Computed values

Formula & Symmetry & System & Theory & Remark & Result \\
\hline
Cd5S2Se3 & R3m & +1% biaxial strain in the (0001) plane, other dimensions held & HSE06 & - & mean distance to the nearest neighbour 2.614 Å; shortest distance from Cd to its first shell of neighbours 2.561 Å; longest distance from Cd to its first shell of neighbours 2.674 Å \\
Ca$_{2}$BaPAs & P4mm & - & PET-MAD-S 1.6 (machine-learned potential) & - & volume 36.6 Å³/atom \\
CuBTeSe & Cc & - & PBEsol+U & - & computed smallest direct gap 1.411 eV \\
TiNBr & R-3m & -2% uniaxial strain along [11-20] & r2SCAN+D3(BJ) & without LO-TO splitting & highest zone-center phonon 640 cm-1 \\
BiSrAsO$_{6}$ & P312 & (0001) biaxial strain, ε$_{∥}$ = +2.4%, ε$_{⊥}$ = 0 & HSE06 & - & mean distance to the nearest neighbour 1.973 Å; shortest distance from Sr to its first shell of neighbours 2.608 Å; longest distance from Sr to its first shell of neighbours 2.608 Å \\
NiPtCu$_{8}$ intermetallic & P2/m & - & SevenNet-l3i5 (machine-learned potential) & - & bulk modulus 160 GPa \\
WAlO$_{4}$ (tungsten aluminum oxide) & Cmmm & (010) biaxial strain, ε$_{∥}$ = +3.6%, ε$_{⊥}$ = 0 & mBEEF & - & density of states within about 0.2 eV of the Fermi level 0.187 states/eV per atom; energy relative to the unstrained cell 48.38 meV/atom; mean in-plane stress, positive in tension 20.45 GPa \\
TaRuNiCu intermetallic & Pmmm & - & PET-OMat-S (machine-learned potential) & without LO-TO splitting & highest zone-center phonon 252 cm-1 \\
ordered Ga$_{0.8}$Al$_{0.2}$P & I$\bar{4}$ & - & PBEsol & - & static dielectric constant 12.2 \\
MgZn2S2Se & I-4m2 & - & PET-MAD-S 1.6 (machine-learned potential) & - & formation energy -1.18 eV/atom \\
Hf2TeSe & Pc & - & PBEsol & - & formation energy -0.93 eV/atom \\
VW$_{2}$B$_{2}$ (vanadium tungsten boride) & P4/mbm & - & PET-OMAD-S (machine-learned potential) & - & elastic constant C44 216.6 GPa; Poisson's ratio (Hill average) 0.236; longitudinal speed of sound in a polycrystal 6.331 km/s; transverse speed of sound in a polycrystal 3.721 km/s; elastic Debye temperature 557.3 K \\
TiSi$_{3}$C$_{4}$ & Amm2 & +2% biaxial strain parallel to (001) & HSE06 & - & computed band gap 2.33 eV \\
Rb3SeO4H & P-43m & - & PBEsol & without LO-TO splitting & highest zone-center phonon 822 cm-1 \\
La6N4SO & C2/m & - & HSE06 & - & formation energy -1.80 eV/atom \\
AgCu$_{8}$ intermetallic & I4/mmm & +2.4% biaxial strain parallel to (001) & BEEF-vdW & - & volume 13.2 Å³/atom \\
Co$_{2}$GaGe (cobalt gallium germanide) & Fm$\bar{3}$m & +4.5% biaxial strain parallel to (001) & HSE06 & - & density of states within about 0.2 eV of the Fermi level 0.281 states/eV per atom; spin polarisation near the Fermi level -29.36 %; largest spin moment on one atom 1.152 μB; energy relative to the unstrained cell 36.99 meV/atom; mean in-plane stress, positive in tension 10.14 GPa \\
HfZrSi & P4/nmm & - & N12 & - & elastic constant C33 329.4 GPa; elastic constant C44 88.28 GPa; Poisson's ratio (Hill average) 0.281 \\
Ba2Ag5BiSe6 & C2/m & - & r2SCAN & - & formation energy -0.85 eV/atom \\
Au$_{3}$NbSe$_{4}$ (gold niobium selenide) & P$\bar{4}$3m & - & LDA & - & lowest optical phonon at the zone centre (negative if imaginary) 26.18 cm⁻¹ \\
Zn$_{2}$Al$_{7}$ intermetallic & P$\bar{3}$1m & - & HISS & - & computed band gap 0.00 eV \\
KRbAl2Te4 & P2/m & - & r2SCAN+D3(BJ) & - & computed smallest direct gap 2.303 eV \\
BaCuAs$_{2}$ (barium copper arsenide) & Cmcm & - & r2SCAN & - & density of states within about 0.2 eV of the Fermi level 0.308 states/eV per atom \\
NaBTiO$_{4}$ & I$\bar{4}$ & - & PET-OMat-S (machine-learned potential) & - & elastic constant C44 29.04 GPa; Poisson's ratio (Hill average) 0.263; longitudinal speed of sound in a polycrystal 6.367 km/s; transverse speed of sound in a polycrystal 3.610 km/s; elastic Debye temperature 507.4 K \\